Calculated properties

r2SCAN+rVV10 run on Rb2LiYSb2 (Ibam, no. 72) finished: Li quadrupolar coupling magnitude = 0.062 MHz, highest Li NQR frequency = 0.033 MHz, Vzz at the Y nucleus = 5.35 ×10²¹ V/m², asymmetry parameter of the electric field gradient at Y = 0.75, Vzz at the Sb nucleus = 11.3 ×10²¹ V/m², asymmetry parameter of the electric field gradient at Sb = 0.26
r2SCAN+U run on CoGaWO6 (P42nm) finished: Ga quadrupolar coupling magnitude = 3.74 MHz, highest Ga NQR frequency = 2.15 MHz, Vzz at the W nucleus = -10.3 ×10²¹ V/m², asymmetry parameter of the electric field gradient at W = 0.79